Calculated properties

| Compound | Case | Theory | Remark | Upper cutoff frequency for 50% of the cumulative phonon thermal conductivity [THz] | Phonon mean free path at 50% cumulative thermal conductivity [nm] |
|---|---|---|---|---|---|
| 3C-silicon carbide | interstitial N, charge state q = 0, spin S = 1/2, defect density 1×10²⁰ cm⁻³, relaxation time approximation at 300 K | r2SCAN + T-matrix and Boltzmann transport | this method missed its lab check; leaves out scattering by the defect's spin or reorientation; may not be converged in the phonon mesh | 2.3 | 2300 |